| Crystal | Case | Functional | Remark | Result |
|---|---|---|---|---|
| a-SiO2 with a surface OH coverage of 4.1 per nm² | Si(NCO)4 adsorbed on a full inhibitor layer of (dimethylamino)trimethylsilane (bound by SiMe3(NMe2) + H* → SiC3H9* + C2H7N; 2.8 per nm²), surface cell area 1.45 nm² | transition-state theory on r2SCAN+rVV10 | not checked against measurements; one patch of a glass that a learned potential made; the slab has a lower form; with estimated vibrations | Arrhenius activation energy of molecular desorption at 250 °C 0.68 eV; log10 of the desorption prefactor of the molecularly adsorbed species in s⁻¹ at 250 °C 17.8; log10[k_des,mol (s⁻¹)] at 150 °C 9.7; log10[k_des,mol (s⁻¹)] at 250 °C 11.3; log10[k_des,mol (s⁻¹)] at 350 °C 12.3 |
| TiN(111), with a full layer of F in the places of the next N | reaction MoOCl4 → MoCl4* + O* (in which further bonds part too), 0.93 nm² cell | RPBE//r2SCAN+rVV10 | r2SCAN+rVV10 missed its lab check on barriers; a structure isn't fully relaxed; includes a rearrangement of the surface; its electronic state is in doubt; other bonds change too; the path was followed in a higher electronic state; the saddle may be that of another motion | ΔE‡ (from the adsorbed state) 0.53 eV |